GGA-PBEsol run on GaAl4P2As3 in I-4m2, tetragonal, -0.75% uniaxial strain along [110] finished: calculated band gap = 1.30 eV
RS-DDH run on GaAl3BAs5 in R3m, rhombohedral, -2.25% biaxial strain in the (0001) plane, other dimensions held finished: calculated band gap = 0.94 eV
HSEsol run on Fe2RuGa3 in P4/mmm, tetragonal (remark: doubtful: it relaxed to a cell whose proportions differ from the given one's by over 8%) finished: calculated band gap = 0.00 eV
HSE06 hybrid DFT run on InAlPAs in P3m1, trigonal, +4.5% shear strain between [1-100] and [0001] finished: calculated band gap = 1.67 eV